Calculated properties

PBE0-D3(BJ)//ωB97X-D3(BJ) gives the dissociation of gas-phase YCl₃(OH₂) on electron capture into neutral Cl and a loose fragment complex of overall formula YCl₂(OH₂)⁻ (remark: not checked against measurements) a thermochemical threshold energy at 0 K of 4.70 eV.

B2GP-PLYP-D3(BJ)//ωB97X-D3(BJ) predicts that the RuO₂F₂⁺ + O + 2e⁻ channel in electron ionization of gaseous RuO₃F₂ (remark: not checked against measurements; spin-contaminated) has a thermochemical threshold energy at 0 K of 12.08 eV.

PBE0-D3(BJ)//ωB97X-D3(BJ) predicts that the gas-phase dissociative electron attachment e⁻ + ZrCl3(acac) → ZrCl3⁻ + acac (acac: acetylacetonato) (remark: not checked against measurements; a ground state's spin is unsure) has a thermochemical threshold energy at 0 K of 3.78 eV.

r²SCAN-D4//ωB97X-D3(BJ) gives the gas-phase dissociative ionization e⁻ + SiMe2(NEt2) → SiMe(NEt2) + CH3⁺ + 2 e⁻ (remark: not checked against measurements) a thermochemical threshold energy at 0 K of 12.27 eV.

CCSD(T)//ωB97X-D3(BJ) gives the gas-phase dissociative ionization e⁻ + AlMe(vinyl) → Al(vinyl) + CH3⁺ + 2 e⁻ (remark: not checked against measurements) a thermochemical threshold energy at 0 K of 11.62 eV.

CCSD(T)//ωB97X-D3(BJ) gives dissociative electron attachment to gas-phase ReO yielding O⁻ and Re (remark: not checked against measurements; some of this molecule's thresholds have a large triples correction; a ground state's spin is unsure; lacks the spin-orbit correction) a thermochemical threshold energy at 0 K of 3.48 eV.

CCSD(T)//ωB97X-D3(BJ) gives the gas-phase dissociative ionization e⁻ + TeCl(OEt) → Te(OEt) + Cl⁺ + 2 e⁻ (remark: not checked against measurements) a thermochemical threshold energy at 0 K of 15.64 eV.

B2GP-PLYP-D3(BJ)//ωB97X-D3(BJ) predicts that the gas-phase dissociative ionization e⁻ + InMe(SiH3) → In(SiH3) + CH3⁺ + 2 e⁻ (remark: not checked against measurements) has a thermochemical threshold energy at 0 K of 10.94 eV.